Computed values

- Pt8La2P [Amm2, orthorhombic]: DFT (r2SCAN) volume 19 Å³ per atom
- Ge2Sn2STe3 [P4mm]: DFT (r2SCAN) density 5.844 g/cm³, mean distance to the nearest neighbour 2.776 Å, lattice constant a 4.285 Å, lattice constant c 12.34 Å, mean distance from the Ge site to its 6 nearest neighbours 3.038 Å
- Sn2InAu8 [C2/m, monoclinic], -1.5% biaxial strain parallel to (001): DFT-PBEsol longest distance from Au to its first shell of neighbours 3.321 Å, strain normal to the (001) plane 3.132 %
- WMoV9 [Cm, monoclinic], under an applied pressure of 4.5 GPa: DFT (r2SCAN) longest distance from W to its first shell of neighbours 3.041 Å, change in volume -2.030 %
- ZrTiGeSi3 [C2], +1.2% uniaxial strain along [001]: revTPSS density of states within about 0.2 eV of the Fermi level 0.363 states/eV per atom
- NiAu5In4 [C2/m]: DFT-PBEsol (remark: without LO-TO splitting) highest zone-center phonon frequency 203 cm⁻¹
- ZrPbSe3 [Pm-3m, cubic]: hybrid DFT (HSE06) onset of strong absorption (10 per μm) 1.615 eV, reflectance at 589 nm 51.79 %, refractive index at 589 nm 4.617, extinction coefficient at 589 nm 2.600, refractive index at 193 nm 1.479, extinction coefficient at 193 nm 1.388
- GaBr2 [C2/m, monoclinic]: hybrid DFT (HSE06) calculated smallest direct gap 3.486 eV, hole mass (harmonic mean over directions) 0.961 m_e, median energy of the optical transitions 7.844 eV